Calculated properties

Formula; Case; Functional; Remark; Result
amorphous InGaZnO4 generated with a cooling rate of 270 K/ps; "In atom (with a share of the trapped electrons; neighbours O at 2.08, 2.14, 2.26, 2.31 and 2.51 Å; nearest metal Zn at 2.89 Å; 1.88 Å from the defect) at an O vacancy (charge 0; the missing O was bonded to 2 In and 2 Zn; nearest metals Zn at 1.5 Å, Zn at 1.9 Å, In at 1.9 Å, In at 2.4 Å and Ga at 3.5 Å)"; LAK ΔSCF on r2SCAN geometries; "not checked against measurements; a learned potential made the glass"; In 3d BE shift vs. mean In BE of the defect-free film -0.46 eV
a-In–Ga–Zn–O with cation ratio In:Ga:Zn = 2:1:1; "In atom (neighbours O at 2.10, 2.14, 2.19 and 2.25 Å; H at 1.83 Å; nearest metal Ga at 3.17 Å; 1.83 Å from the defect) at an O vacancy holding one H (charge +1; as H on metal; the missing O was bonded to 2 In and 1 Ga; nearest metals In at 2.1 Å, In at 2.1 Å, Ga at 2.8 Å, Zn at 3.7 Å and Ga at 3.9 Å)"; HSE06 ΔSCF on r2SCAN geometries; "not checked against measurements; a learned potential made the glass; includes a lasting rearrangement of the glass; without the cell's charged background, about 0.2 eV higher per unit of positive charge"; In 3d BE shift vs. mean In BE of the defect-free film 0.33 eV
amorphous In-Ga-Zn oxide (In:Ga:Zn = 3:1:2); "In atom (with a share of the trapped electrons; neighbours O at 2.18, 2.21, 2.27, 2.29 and 2.33 Å; nearest metal In at 2.88 Å; 3.69 Å from the defect) at interstitial H (charge -1; as a hydroxyl; nearest metals Zn at 2.3 Å, Zn at 2.5 Å, In at 2.8 Å, In at 2.8 Å and Zn at 2.9 Å)"; r2SCAN ΔSCF; "not checked against measurements; a learned potential made the glass; it may ionize in a larger cell; metals trap two of the electrons, and in HSE06 such forms are almost never as stable as charge +1; without the cell's charged background, about 0.2 eV higher per unit of positive charge"; In 3d BE shift vs. mean In BE of the defect-free film -0.71 eV
bixbyite In2O3; oxygen vacancy paired with substitutional gallium on the indium site, charge +2, on the In site with 6 O at 2.13 to 2.23 Å, atom: In with 5 O at 2.10 to 2.16 Å, 2.4 Å from the defect; r2SCAN ΔSCF; such values missed their lab check, which had only other elements; "In 3d core-level shift relative to the same site in the perfect crystal 1.11 eV; In 3d core-level shift with respect to the site-averaged pristine bulk value 1.07 eV; initial-state In 3d binding-energy shift with respect to the corresponding site in the pristine crystal 1.18 eV; screening contribution to the In 3d binding-energy shift with respect to the corresponding site in the pristine crystal -0.07 eV"
a-In–Ga–Zn–O with cation ratio In:Ga:Zn = 4:2:3; "In atom (neighbours O at 2.11, 2.17, 2.19, 2.26 and 2.35 Å; H at 1.83 Å; nearest metal In at 3.03 Å; 1.83 Å from the defect) at an O vacancy holding one H (charge +1; as H on metal; the missing O was bonded to 3 In; nearest metals In at 2.0 Å, In at 2.5 Å, Zn at 2.8 Å, In at 2.9 Å and In at 3.3 Å)"; r2SCAN ΔSCF; "not checked against measurements; a learned potential made the glass; without the cell's charged background, about 0.2 eV higher per unit of positive charge"; In 3d BE shift vs. mean In BE of the defect-free film -0.27 eV
non-crystalline In-Ga oxide of metal composition In:Ga = 3:1; "In atom (with a share of the trapped electrons; neighbours O at 2.11, 2.16 and 2.19 Å; nearest metal In at 2.77 Å; 4.14 Å from the defect) at interstitial H (charge -1; as a hydroxyl; nearest metals In at 2.4 Å, In at 2.5 Å, In at 2.6 Å, Ga at 2.9 Å and In at 2.9 Å)"; r2SCAN ΔSCF; "not checked against measurements; a learned potential made the glass; it may ionize in a larger cell; metals trap two of the electrons, and in HSE06 such forms are almost never as stable as charge +1; without the cell's charged background, about 0.2 eV higher per unit of positive charge"; In 3d BE shift vs. mean In BE of the defect-free film -0.55 eV